Simulation summary

We ran SevenNet-0 (machine-learned potential) on B1 InN (+1.5% biaxial strain in the (001) plane, other dimensions held) and found that its lowest zone-centre optic mode frequency (negative when imaginary) is 194.4 cm⁻¹.
We ran PET-OMAD-S (machine-learned potential) on Cs2LiAlI6 (P4/mmm) (remark: without LO-TO splitting) and found that its maximum zone-center phonon frequency (no LO-TO splitting) is 328 cm⁻¹.
When an atomically thin sheet of CdZnCl4 (+1% biaxial strain in its plane) is calculated with PET-MAD-S 1.6 (machine-learned potential), the strain-induced change in total energy is 1.233 meV atom⁻¹ and the mean in-plane 2D stress (positive = tensile) is 0.489 N/m.
When Pb2ZrSnO6 (R3m) is calculated with PBE, the volume is 14.6 Å³ per atom.
We ran r2SCAN+D3(BJ) on Sn4S7Te (P3m1) (+3% biaxial strain in the (0001) plane) and found that its electronic DOS in a window of about ±0.4 eV centered on the Fermi energy is 0.113 states/eV per atom, its strain-induced change in total energy is 18.25 meV atom⁻¹ and its mean in-plane normal stress in the tension-positive convention is 3.908 GPa.
When Ge3N4 (I-43d) is calculated with PBEsol, the a-axis length is 6.813 angstrom, the density ρ is 5.753 g/cm3, the nearest-neighbor distance averaged over all atoms is 1.849 angstrom and the d_min(Ge–any atom) is 1.849 angstrom. In the lab, Ge3N4 (phase not stated) shows a density of 5.24 g/cm³ (298 K).
We ran PBE+U on Gd3Pt6NiC2 (P6_3/mmc) and found that its a-axis length is 5.532 angstrom and its unit cell dimension c is 14.80 angstrom.
We ran PET-OMat-S+D3(BJ) (machine-learned potential) on Rb4CdAsP (R3m) and found that its C44 is 3.91 GPa, its Voigt-Reuss-Hill Poisson ratio ν_VRH is 0.310, its polycrystalline P-wave velocity is 2.649 km s⁻¹, its transverse acoustic velocity v_T in polycrystalline form is 1.390 km s⁻¹ and its Debye temperature from elastic constants is 134.6 K.
When RuMn3Te8 (R-3) is calculated with PET-OMat-S (machine-learned potential), the enthalpy of formation is -0.22 eV atom⁻¹.
When Li4SrSe2Br2 (P4/mmm) is calculated with PET-MAD-S 1.6 (machine-learned potential), the enthalpy of formation is -1.70 eV atom⁻¹.
We ran PBEsol on Ge2SbAuTe5 (P3m1) (+2% biaxial strain in the (0001) plane) and found that its computed band gap is 0.00 eV.
When scheelite-type CaSeO4 (on the lattice of CaMoO4) is calculated with HSE06@PBE, the computed band gap is 5.11 eV.
We ran SevenNet-l3i5 (machine-learned potential) on RbBi2 (Fd-3m) and found that its enthalpy of formation is -0.30 eV atom⁻¹.
When Cs2AgBiIBr5 (I4mm) (at 6 GPa) is calculated with PBEsol, the computed minimum direct band gap is 2.153 eV.
We ran PET-OMat-S (machine-learned potential) on V3Sb2Se3 (P-62m) (+2.4% uniaxial strain along [0001]) and found that its strain-induced change in total energy is 2.576 meV atom⁻¹ and its uniaxial stress σ (positive in tension) is 1.717 GPa.
When SnBi2Sb2Te7 (P3m1) is calculated with rev-vdW-DF2, the density ρ is 6.933 g/cm3, the nearest-neighbor distance averaged over all atoms is 3.098 angstrom, the a-axis length is 4.394 angstrom, the unit cell dimension c is 23.97 angstrom and the average Sn-site bond length (6 nearest neighbors) is 3.161 angstrom.